Calculated properties

r2SCAN+rVV10 predicts that monoclinic C$_4$H$_6$CuO$_6$ (P2$_1$/c, no. 14) has a vib. free energy (50 K) of 185 meV/atom, a vib. free energy (100 K) of 184 meV/atom, a vib. free energy (200 K) of 178 meV/atom, a vib. free energy (298 K) of 168 meV/atom, a vib. free energy (600 K) of 115 meV/atom and a vib. free energy (1000 K) of 6 meV/atom.
r2SCAN+U predicts that monoclinic V$_5$O$_{12}$ (C2, no. 5) has a vib. free energy (50 K) of 76 meV/atom, a vib. free energy (100 K) of 74 meV/atom, a vib. free energy (200 K) of 64 meV/atom, a vib. free energy (298 K) of 47 meV/atom, a vib. free energy (600 K) of -40 meV/atom and a vib. free energy (1000 K) of -208 meV/atom.